Computed values

Zn2SiO4 (amorphous), reaction Zn-O + CH3OH → Zn-OCH3 + H-O of one molecule with one Zn-O bond, at one 2.01 Å bond picked as typical, with the attacked Zn bonded to 4 O, and the leaving O to 1 Si and 3 Zn at angles of 95°, 123° and 135° to the bond / transition-state theory on r2SCAN+rVV10 (remark: not checked against measurements; a learned potential made the glass; other bonds change too; may be several orders of magnitude too high; the search is unsure in glasses with a metal; includes a lasting rearrangement of the glass; no tunnelling or back reaction) / lg r at 25 °C (reaction frequency r per bond in s⁻¹, gas uptake equilibrated at 1 bar): -42.5